Within HSE06, a neutral vacancy on the Cu sublattice (site 3 of 3) in Ca2Cu4GaSi3 (P-4m2) (30-atom supercell) is found to have a density of states within about 0.4 eV of the Fermi energy of 0.325 states/eV per atom.
A sheet of FeMoO4Cl (P4/nmm) (2 layers) was studied in r2SCAN+rVV10 (remark: not the ground state), where its magnetic moment equals 0.71 Bohr magnetons per atom.
Within PET-MAD-S 1.6 (machine-learned potential), Sn substituting for Bi in Hf3Zr3ZnBi2 (P31m) (1-in-12 replacement) is found to have a substitution energy of -0.32 eV.
Within r2SCAN, a neutral vacancy on the N sublattice in Sr6N2BiSb (Fm-3m) (30-atom simulation cell, with respect to the elemental phases) is found to have a defect formation enthalpy ΔHf of 3.07 eV.